Simulation summary

## a free-standing (111) film of 5 cation layers cut from polar orthorhombic (Pca21) ZrO2, polar axis c, with 2 H2O taken up on each face per 46 Å² cell
r2SCAN+rVV10 results
remark: not checked against measurements; it may have no barrier to the lower form; only metastable
eff. coordination no., cation layer 1 from the positive-polarization side: 5.9
eff. coordination no., cation layer 2 from the positive-polarization side: 6.3
eff. coordination no., cation layer 3 from the positive-polarization side: 6.4
eff. coordination no., cation layer 4 from the positive-polarization side: 6.5
eff. coordination no., cation layer 5 from the positive-polarization side: 6.3

## (111) slab in vacuum with 5 cation layers cut from bulk rhombohedral HfO₂ (space group R3), indexed on a 5.1 × 5.1 × 5.1 Å cell, bare, faces named by its polarization as cut
r2SCAN+rVV10 results
remark: not checked against measurements; the film left that phase as it relaxed, and what it became depends on the search
eff. coordination no., cation layer 1 from the positive-polarization side: 5.7
eff. coordination no., cation layer 2 from the positive-polarization side: 6.7
eff. coordination no., cation layer 3 from the positive-polarization side: 6.6
eff. coordination no., cation layer 4 from the positive-polarization side: 6.7
eff. coordination no., cation layer 5 from the positive-polarization side: 5.7